Computed values

With PET-OMat-S (machine-learned potential), we obtain for Ba2PtPd (P21/m) an enthalpy of formation of -0.62 eV per atom.

Calculations on MgRh2Si (Cmcm) with DFT-HSE06 (remark: doubtful: it includes the strain energy of another functional's geometry) yield an enthalpy of formation of -0.91 eV per atom.

With r2SCAN+SOC, we obtain for AlBiS2 (R-3m) (remark: doubtful: it includes the strain energy of another functional's geometry) an enthalpy of formation of -0.87 eV per atom.

With PET-OMat-S (machine-learned potential), we obtain for MnCoNi2 (I4/mmm) an enthalpy of formation of -0.03 eV per atom.